V8N (P42/mnm), dilute O substitutional on N (O_N); DFT-r2SCAN; heat of solution at saturation: 0.02 eV; change of volume: -0.2 Å³ per solute atom
Cu3Au-type Ni3Mn, barium dissolved at low concentration; DFT-r2SCAN (remark: it replaces Mn); heat of solution at saturation: 4.21 eV; change of volume: 15.5 Å³ per solute atom
Sn6Mn6Hf (P6/mmm), aluminum dissolved at low concentration; DFT-r2SCAN (remark: it replaces Sn); heat of solution at saturation: 0.20 eV; change of volume: -6.1 Å³ per solute atom
1T-TiSe2 (P-3m1), silicon dissolved at low concentration; r2SCAN+rVV10 (remark: it replaces Ti); heat of solution at saturation: 0.78 eV; change of volume: 0.8 Å³ per solute atom
MnP-type PdSi (Pnma), phosphorus dissolved at low concentration; DFT-r2SCAN (remark: it replaces Si); heat of solution at saturation: 0.92 eV; change of volume: 0.1 Å³ per solute atom
W2N (P63/mmc), aluminum dissolved at low concentration; DFT-r2SCAN (remark: it replaces W); heat of solution at saturation: 2.15 eV; change of volume: -1.8 Å³ per solute atom
L10 AlTi, copper dissolved at low concentration; DFT-r2SCAN (remark: it replaces Al); heat of solution at saturation: 0.23 eV; change of volume: -2.2 Å³ per solute atom
Co2AlSi2 (P-3m1), dilute As solute; DFT-r2SCAN (remark: it replaces Si); heat of solution at saturation: 1.79 eV; change of volume: 2.9 Å³ per solute atom
L12 Pt3Co, gallium dissolved at low concentration; DFT-r2SCAN (remark: it replaces Co); heat of solution at saturation: 0.29 eV; change of volume: 1.8 Å³ per solute atom
hexagonal ZrP, silicon dissolved at low concentration; DFT-r2SCAN (remark: it replaces P); heat of solution at saturation: 0.53 eV; change of volume: 2.9 Å³ per solute atom
TiDyGe (P4/nmm), gallium dissolved at low concentration; DFT-r2SCAN (remark: it replaces Ge); heat of solution at saturation: 0.09 eV; change of volume: 2.1 Å³ per solute atom
CuZrSiAs (P4/nmm), dilute B substitutional on Si (BSi); DFT-r2SCAN; heat of solution at saturation: 2.09 eV; change of volume: -7.4 Å³ per solute atom
Nb3B2 (P4/mbm), dilute Al solute; DFT-r2SCAN (remark: it replaces Nb); heat of solution at saturation: 0.93 eV; change of volume: -3.1 Å³ per solute atom
Ga3Co (P42/mnm), iridium dissolved at low concentration; DFT-r2SCAN (remark: it replaces Co); heat of solution at saturation: 0.17 eV; change of volume: 9.7 Å³ per solute atom
D024 TiPd3 (P63/mmc), dilute Mn solute; DFT-r2SCAN (remark: it replaces Ti); heat of solution at saturation: -0.39 eV; change of volume: 0.3 Å³ per solute atom; solute moment: 4.3 μB
Sc3S4 (C2/m), manganese dissolved at low concentration; DFT-r2SCAN (remark: it replaces Sc); heat of solution at saturation: 0.27 eV; change of volume: 1.0 Å³ per solute atom; solute moment: 4.3 μB
NbAs (I41md), dilute S solute; DFT-r2SCAN (remark: it replaces As); heat of solution at saturation: 0.15 eV; change of volume: -3.9 Å³ per solute atom
V2B3 (Cmcm), iridium dissolved at low concentration; DFT-r2SCAN (remark: it replaces V); heat of solution at saturation: 0.69 eV; change of volume: 2.2 Å³ per solute atom
GaRhTh (P-62m), arsenic dissolved at low concentration; DFT-r2SCAN (remark: it replaces Ga); heat of solution at saturation: 0.69 eV; change of volume: -0.2 Å³ per solute atom
A15 Cr3Ge, rhodium dissolved at low concentration; DFT-r2SCAN (remark: it replaces Cr); heat of solution at saturation: 0.60 eV; change of volume: 13.3 Å³ per solute atom; solute moment: 0.2 μB
SrNi2P2 (I4/mmm), dilute Si solute; DFT-r2SCAN (remark: it replaces P); heat of solution at saturation: 1.22 eV; change of volume: 1.5 Å³ per solute atom
hexagonal SnMn3, nickel dissolved at low concentration; DFT-r2SCAN (remark: it replaces Mn); heat of solution at saturation: 0.31 eV; change of volume: -5.2 Å³ per solute atom; solute moment: 0.6 μB
SrRh2Ga2 (Fddd), dilute Cr solute; DFT-r2SCAN (remark: it replaces Ga); heat of solution at saturation: 1.18 eV; change of volume: -0.7 Å³ per solute atom; solute moment: 2.9 μB
Cu3Sn (P63/mmc), dilute In solute; DFT-r2SCAN (remark: it replaces Sn); heat of solution at saturation: -0.06 eV; change of volume: -1.1 Å³ per solute atom